Computed values

r2SCAN+rVV10 run on bare Si0.5Ge0.5(100), with buckled dimers (p(2×2)), etch step (*Ge)(*GeF)(*Si)SiF → the surface without it + SiF2(g) (SiF2 leaving, with its neighbour's F; once the site has reacted with 1 F2), 1.22 nm² cell (remark: this method missed its lab check on desorption; for the first to leave a perfect terrace; one random arrangement of the alloy) finished: energy of reaction to form the isolated products = 3.33 eV, E_des of the gaseous product = 0.68 eV
RPBE//rev-vdW-DF2 run on SiH3SiH* → SiH3* + SiH* on the Si-terminated HfSi(210) surface (b < c < a) (remark: not checked against measurements; an adsorbate has partly split) finished: reaction energy at infinite separation of the adsorbed species = 0.18 eV
RPBE//rev-vdW-DF2 run on reaction CuCl* + Si(CH3)3* → Cu* + SiCl(CH3)3* on Cu(111) (remark: this method puts whole depositions too far uphill) finished: reaction energy at infinite separation of the adsorbed species = -0.25 eV
PBE0-D3(BJ) on r2SCAN+rVV10 geometries run on amorphous InGaZnO4, reaction Zn-O + HCl → Zn-Cl + H-O of one molecule with one Zn-O bond, mean over 3 typical bonds (remark: the same calculation in r2SCAN+rVV10 missed its lab check on reaction energies; a learned potential made the glass; the search is unsure in glasses with a metal; many such bonds gave no path; at some sites the attacked bond doesn't fully break; at some sites it includes a lasting rearrangement of the glass) finished: reaction energy relative to the gas-phase molecule and the pristine glass (negative = exothermic) = 0.64 eV
HSE06-D3(BJ)//r2SCAN+rVV10 run on Br/Si(100)-(2×1) with Br-Si-Si-Br dimers, etch step (*Si)SiBr3 + Cl2(g) → *SiCl + SiBr3Cl(g) (Cl2 breaking the last Si-Si back bond; once the site has reacted with 2 Br2), periodic slab with a lateral area of 1.18 nm² (remark: not checked against measurements; includes the strain of a crowded layer; may include the relief of strain in an etched pit) finished: energy of the separated products relative to the separated reactants = -4.80 eV
HSE06-D3(BJ)//r2SCAN+rVV10 run on chlorinated α-Al2O3(0001) with terminal Cl at 5.1 nm⁻² and bridging OH at 5.1 nm⁻², reaction O-H* + Ta(NMe2)5 → O-Ta(NMe2)4* + HNMe2 (first ligand exchange), 1.37 nm² slab cell (remark: not checked against measurements; other bonds change too) finished: overall reaction energy, from separated reactants to separated products = -0.44 eV, energy change from separated reactants to products still adsorbed on the surface = -0.99 eV, ΔE_des of the gaseous product = 0.54 eV
r2SCAN+rVV10//rev-vdW-DF2 run on dissociation of adsorbed Hf(NH3)F3 into adsorbed Hf(NH3)F2 and F on the Hf/N-terminated HfN(100) surface (remark: this method puts whole depositions too far uphill) finished: reaction energy at infinite separation of the adsorbed species = -0.02 eV
r2SCAN+rVV10 run on bare GaAs(110), etch step (*AsH)(*F)GaF2 → the surface without it + GaF3(g) (GaF3 leaving; once the site has reacted with 3 HF), 1.35 nm² cell (remark: not checked against measurements; it's only for a move to another site) finished: reaction energy to the adsorbed products, before desorption = 0.04 eV
rev-vdW-DF2 on r2SCAN+rVV10 geometries run on hydrogenated amorphous Si network (H12Si108) in which 10% of the atoms are H, reaction Si-Si + H2S → Si-SH + H-Si of one molecule with one Si-Si bond, chosen typical bond 2.29 Å, attacked Si 1×H + 3×Si, leaving Si 4×Si at 103°, 113°, 123° to the bond (remark: the same calculation in r2SCAN+rVV10 missed its lab check on reaction energies; a learned potential made the glass; other bonds change too; some cells of the glass have a lower form; the attacked bond doesn't fully break) finished: reaction energy relative to the gas-phase molecule and the pristine glass (negative = exothermic) = 1.14 eV
rev-vdW-DF2 run on dissociation of adsorbed SiF2I2 into adsorbed SiFI2 and F on the Si/Ti-terminated Ti5Si3(0001) surface (remark: not checked against measurements; the program warned about an electronic state; an adsorbate has partly split) finished: reaction energy at infinite separation of the adsorbed species = -1.56 eV
r2SCAN+rVV10//rev-vdW-DF2 run on reaction Al(iPr-amd)(C2H5)2* → Al(iPr-amd)(C2H5)* + C2H5* on Al-terminated Ni2Al3(10-11), iPr-amd: N,N'-diisopropylacetamidinate (remark: this method puts whole depositions too far uphill) finished: reaction energy at infinite separation of the adsorbed species = -1.01 eV
RPBE//rev-vdW-DF2 run on HCHO(ads) → HCO(ads) + H(ads) on Mo(110) at a PF3 precoverage of 3.6 nm⁻², simulation cell of 1.12 nm² in the surface plane (remark: not checked against measurements) finished: reaction energy at infinite separation of the adsorbed species = -0.45 eV
r2SCAN+rVV10//rev-vdW-DF2 run on the reaction H2O* → OH* + H* on Si-terminated IrSi(011) (axes b < a < c) precovered with 15.3 Si per nm², 1.57 nm² cell (remark: not checked against measurements; the surface itself rearranges; the layer is metastable) finished: reaction energy at infinite separation of the adsorbed species = -1.99 eV
r2SCAN+rVV10//rev-vdW-DF2 run on reaction SiH4* → SiH3* + H* on Si-terminated MnP-type RhSi(011) (axes b < a < c) precovered with 4.4 PF3 per nm², simulation cell of 1.58 nm² in the surface plane (remark: not checked against measurements; an adsorbed state may be short-lived; it may split as it lands) finished: reaction energy at infinite separation of the adsorbed species = -0.78 eV
optB88-vdW//rev-vdW-DF2 run on decomposition of adsorbed SiHBr3 to adsorbed SiHBr2 and adsorbed Br on the silicon-terminated (10-11) face of hexagonal MoSi2 (remark: not checked against measurements; the surface itself rearranges; a bond is so stretched that an adsorbate may be little more than its pieces) finished: reaction energy at infinite separation of the adsorbed species = -1.13 eV
r2SCAN+rVV10//rev-vdW-DF2 run on elementary step Pt(CH2CCH2)* + * → Pt* + CH2CCH2* on Pt(111) (remark: this method puts whole depositions too far uphill) finished: reaction energy at infinite separation of the adsorbed species = 0.15 eV
r2SCAN+rVV10 run on MgSiO3 in the amorphous state, reaction Mg-O + NH3 → Mg-NH2 + H-O of one molecule with one Mg-O bond, at one typical 2.19 Å bond of the attacked MgO6 unit, leaving-group O attached to 1 Si and 3 Mg, its other bonds at 90°, 90° and 99° to this one (remark: this method missed its lab check on reaction energies; a learned potential made the glass; other bonds change too; the search is unsure in glasses with a metal) finished: reaction energy relative to the gas-phase molecule and the pristine glass (negative = exothermic) = 1.19 eV
r2SCAN+rVV10//rev-vdW-DF2 run on the reaction Al(CH3CH(CH2)CH3)F* → Al(CH3CH(CH2)CH3)* + F* on Al-terminated NiAl(100) (remark: this method puts whole depositions too far uphill) finished: reaction energy at infinite separation of the adsorbed species = -0.37 eV
r2SCAN+rVV10//rev-vdW-DF2 run on elementary step CHCHCHCHCH* + O* → CHCHCCHCH* + OH* on Rh(100) (remark: not checked against measurements) finished: reaction energy at infinite separation of the adsorbed species = -0.44 eV
rev-vdW-DF2 on r2SCAN+rVV10 geometries run on As2Se3 in the amorphous state, reaction As-Se + HCl → As-Cl + H-Se of one molecule with one As-Se bond, one representative site, d(As–Se) = 2.41 Å, ∠As–Se–As = 93°, attacked As bound to 3 Se, leaving Se to 2 As (remark: the same calculation in r2SCAN+rVV10 missed its lab check on reaction energies; a learned potential made the glass) finished: reaction energy relative to the gas-phase molecule and the pristine glass (negative = exothermic) = 0.36 eV
ωB97M-V//r2SCAN+rVV10 run on GaP (110) surface, no adsorbates, etch step (*F)(*PH)GaF2 → the surface without it + GaF3(g) (GaF3 leaving; once the site has reacted with 3 HF), lateral cell area of 1.25 nm² (remark: not checked against measurements) finished: overall reaction energy to the desorbed products = 2.10 eV, energy change on desorption of the gaseous product = 2.05 eV
optB88-vdW//rev-vdW-DF2 run on dissociation of adsorbed CH3CH(CH3)N into adsorbed CH3CH(CH2)N and H on the Co/Si-terminated CoSi2(110) surface (remark: not checked against measurements) finished: reaction energy at infinite separation of the adsorbed species = 0.52 eV
rev-vdW-DF2 on r2SCAN+rVV10 geometries run on GeSe2 in the amorphous state, reaction Se-Se + CH3OH → Se-OCH3 + H-Se of one molecule with one Se-Se bond, at one 2.36 Å bond picked for a low transition state, with the attacked Se bonded to 1 Ge and 1 Se, and the leaving Se to 1 Se and 1 Ge at an angle of 101° to the bond (remark: the same calculation in r2SCAN+rVV10 missed its lab check on reaction energies; a learned potential made the glass) finished: reaction energy relative to the gas-phase molecule and the pristine glass (negative = exothermic) = 0.92 eV
r2SCAN on r2SCAN+rVV10 geometries run on hydrogenated amorphous silicon carbonitride (SiCN:H) with 21% H (modelled as Si46N32C26H28), reaction Si-H + H2 → Si-H + H2 of one molecule with one Si-H bond, mean over 3 typical bonds (remark: the same calculation in r2SCAN+rVV10 missed its lab check on reaction energies; the glass is a bond-switching model; this glass's gap and easiest reactions may be those of defects; an exchange, so it measures only a rearrangement of the glass) finished: final-state energy relative to the free reactant molecule and pristine glass (by-product in the gas phase, negative if exoergic) = 0.00 eV
RPBE//r2SCAN+rVV10 run on α-cristobalite SiO2(101) with 4.9 NH2 per nm², etch step (*O)3Si(NH2) + HCl(g) → (*O)2SiCl(NH2) + *OH (HCl breaking the Si-O back bond), 1.63 nm² cell (remark: not checked against measurements; the surface is metastable, as it has a lower form) finished: product energy minus the sum of the isolated reactant energies = 1.30 eV, ΔE_rxn (separated reactants → product, best site found) = 0.61 eV
rev-vdW-DF2 run on CH3OH(a) → CH3(a) + OH(a) on oxygen-precovered ruthenium (0001) at 5.9 O nm⁻², simulation cell of 1.02 nm² in the surface plane (remark: not checked against measurements) finished: reaction energy at infinite separation of the adsorbed species = 0.02 eV
optB88-vdW//rev-vdW-DF2 run on Si3H8* → SiH3SiHSiH3* + H* on Si-precovered Co/Si-terminated CoSi(100) (13.7 Si/nm²), simulation cell of 1.17 nm² in the surface plane (remark: not checked against measurements) finished: reaction energy at infinite separation of the adsorbed species = -1.12 eV
RPBE//r2SCAN+rVV10 run on clean Ge(001)-(2×1) apart from the reaction site, reaction SiH2Cl* → SiHCl* + H* (decomposition of an adsorbed fragment; the group's H moves to a surface Ge atom that is two bonds from its site, and its Si atom bonds to a surface Ge atom that is two bonds from its site) at the two atoms of one dimer (Ge-SiH2Cl and Sn-Cl), 2.56 nm² slab cell (remark: not checked against measurements; a state with two lone dangling bonds may have a lower, spin-polarized form; the reference surface relaxed to a lower form) finished: reaction energy ΔE = 0.52 eV
r2SCAN+rVV10//rev-vdW-DF2 run on SiHI* → SiI* + H* on the Si/Ti-terminated C54-TiSi2(131) surface (lattice parameters a < b < c) (remark: not checked against measurements) finished: reaction energy at infinite separation of the adsorbed species = 0.06 eV
optB88-vdW//rev-vdW-DF2 run on the reaction CH3CC* → CH2CC* + H* on Al/Ru-terminated RuAl(110) (remark: not checked against measurements) finished: reaction energy at infinite separation of the adsorbed species = 0.20 eV
HSE06-D3(BJ)//r2SCAN+rVV10 run on otherwise H-saturated Ge(110), reaction PH2* + H* → PH* + H2(g) (elimination from an adsorbed fragment; the group's H leaves with the other site's H) at two bonded surface atoms (Ge-PH2 and Ge-H), 1.36 nm² slab cell (remark: not checked against measurements) finished: energy of reaction to the separated products, best of the sites examined = 1.66 eV
optB88-vdW//rev-vdW-DF2 run on formation of surface-bound C6H6 and H from adsorbed cyclo[CH2CHCHCHCHCH] on Ir(100) (remark: not checked against measurements) finished: reaction energy at infinite separation of the adsorbed species = -0.61 eV